Calculated properties

When an iron dopant on a copper site (Fe_Cu) in CuIn₅ (No. 140) (sublattice concentration 1/4) is calculated with PET-OMat-S (machine-learned potential), the substitution energy is 0.48 eV.
We ran AM05 on Hf substituting for Zr in Mg2ScZrAu2Ag2 (P-4m2) (1 in 4) (remark: doubtful: it includes the strain energy of another functional's geometry) and found that its substitution energy is 0.16 eV.
We ran GAM on a lanthanum dopant on a barium site (La_Ba) in BaAgBi (No. 194) (sublattice concentration 1/8) and found that its substitution energy is 0.26 eV.
We ran PBEsol on an arsenic dopant on a nitrogen site (As_N) (next to 1 Ge, 1 Hf and 2 Si) in HfGe₃Si₂N₈ (No. 12) (sublattice concentration 1/16) and found that its substitution energy is 3.53 eV.
We ran LAK on a zirconium dopant on an aluminum site (Zr_Al) (site 1 of 2) in D022 VAl₃ (sublattice concentration 1/27) (remark: doubtful: it includes the strain energy of another functional's geometry) and found that its substitution energy is 0.84 eV.
We ran PBEsol on Hf substituting for Ti (site 2 of 2) in TiTaRu2 (Cmmm) (1 in 6) and found that its substitution energy is 0.23 eV.
When In substituting for Nb in Sr2AlNbO6 (Fm-3m) (1 in 4) is calculated with r2SCAN, the substitution energy is 9.09 eV.
When a tungsten dopant on a niobium site (W_Nb) in Mg₄ZrNb₃N₈ (No. 166) (sublattice concentration 1/6) is calculated with PBEsol, the substitution energy is 1.74 eV.
We ran TM on a silver dopant on a palladium site (Ag_Pd) in SrPdSb (No. 194) (sublattice concentration 1/12) (remark: doubtful: it includes the strain energy of another functional's geometry) and found that its substitution energy is 0.52 eV.
When a rhenium dopant on a manganese site (Re_Mn) in LaYMn₄Si₄ (No. 123) (sublattice concentration 1/12) is calculated with PBEsol, the substitution energy is 0.30 eV.
We ran r2SCAN on a lithium dopant on a copper site (Li_Cu) (4-fold site) in Ba₂Cu₃O₅ (No. 12) (sublattice concentration 1/15) and found that its substitution energy is -1.22 eV.
When an antimony dopant on a germanium site (Sb_Ge) in Li₂SnGeS₄ (No. 8) (sublattice concentration 1/4) is calculated with PBEsol, the substitution energy is 1.76 eV.
When a rhenium dopant on an aluminum site (Re_Al) in 211 MAX phase Nb₂AlC (sublattice concentration 1/8) is calculated with r²SCAN+SOC (remark: doubtful), the substitution energy is 2.06 eV.
When a tellurium dopant on a phosphorus site (Te_P) (next to 4 Al) in In₂Al₃P₂As₃ (No. 8) (sublattice concentration 1/6) is calculated with LAK (remark: doubtful: it includes the strain energy of another functional's geometry), the substitution energy is 1.63 eV.
When a molybdenum dopant on a titanium site (Mo_Ti) (8-fold site) in Ti₅Rh₃ (No. 193) (sublattice concentration 1/20) is calculated with SCAN (remark: doubtful: it includes the strain energy of another functional's geometry), the substitution energy is 0.77 eV.
When a platinum dopant on an iridium site (Pt_Ir) (6-fold site) in Ir₃Ni₅Si₈ (No. 8) (sublattice concentration 1/6) is calculated with SevenNet-l3i5 (machine-learned potential), the substitution energy is -0.03 eV.
We ran TM on a tin dopant on a germanium site (Sn_Ge) in Y₄Ge₂N (No. 139) (sublattice concentration 1/10) (remark: doubtful: it includes the strain energy of another functional's geometry) and found that its substitution energy is 0.03 eV.
When an aluminum dopant on an indium site (Al_In) in ScPt₆In (No. 123) (sublattice concentration 1/4) is calculated with PBEsol, the substitution energy is -1.10 eV.
When a nitrogen dopant on an oxygen site (N_O) (4-fold site) in CaSc₂MoO₆ (No. 146) (sublattice concentration 1/24) is calculated with r2SCAN (remark: doubtful: the cells may differ in a second way, such as a distortion that only some of them made, so their differences needn't come from the stated change), the substitution energy is 2.64 eV.
We ran PET-OMAD-S (machine-learned potential) on a tantalum dopant on a copper site (Ta_Cu) in L12-ordered Au₃Cu (sublattice concentration 1/8) and found that its substitution energy is 0.21 eV.
We ran r²SCAN+SOC on Au substituting for Ag in HfPd6Ag (P4/mmm) (1 in 4) (remark: doubtful: it includes the strain energy of another functional's geometry) and found that its substitution energy is -0.25 eV.
We ran PET-MAD-S 1.6 (machine-learned potential) on Te substituting for As (next to 3 Al and 1 In) in In5Al3As2Sb6 (Pm) (1 in 4) and found that its substitution energy is 0.00 eV.
We ran HSE06 on a tin dopant on a niobium site (Sn_Nb) in NbMo₃ (No. 123) (sublattice concentration 1/8) and found that its substitution energy is 1.60 eV.
When a manganese dopant on a vanadium site (Mn_V) in V₂AlC MAX phase (sublattice concentration 1/16) is calculated with r2SCAN, the substitution energy is 1.47 eV.
We ran HSE06 on Ge substituting for In (site 2 of 2) in La9In3O2 (P-3m1) (1 in 6) and found that its substitution energy is 0.18 eV.
When an indium dopant on a scandium site (In_Sc) (site 3 of 3) in Sc₅Ti₃N₈ (No. 166) (sublattice concentration 1/10) is calculated with HSE06 (remark: doubtful: it includes the strain energy of another functional's geometry), the substitution energy is 5.90 eV.
We ran PBEsol on an antimony dopant on a cadmium site (Sb_Cd) in Cd₂ZnO₃ (No. 44) (sublattice concentration 1/10) and found that its substitution energy is 0.31 eV.
We ran r²SCAN-L on Ag substituting for Au (site 4 of 4) in CaAu4Al8Si (P4mm) (1 in 8) (remark: doubtful: it includes the strain energy of another functional's geometry) and found that its substitution energy is 1.06 eV.
When Si substituting for Ga (site 2 of 2) in ZnGa4Al5 (P-1) (1 in 20) is calculated with HSE06, the substitution energy is 0.60 eV.
We ran PET-OMat-S (machine-learned potential) on an arsenic dopant on a tin site (As_Sn) (next to 1 Ge and 3 Si) in ordered Si₀.₅Ge₀.₁₈₇₅Sn₀.₃₁₂₅ (No. 1) (sublattice concentration 1/10) and found that its substitution energy is 0.26 eV.
We ran PBEsol+D3(BJ) on a barium dopant on a potassium site (Ba_K) in KBrF₄ (No. 140) (sublattice concentration 1/4) and found that its substitution energy is -2.57 eV.
When an antimony dopant on a lead site (Sb_Pb) (9-fold site) in Th₅Pb₄ (No. 193) (sublattice concentration 1/16) is calculated with r2SCAN, the substitution energy is -1.13 eV.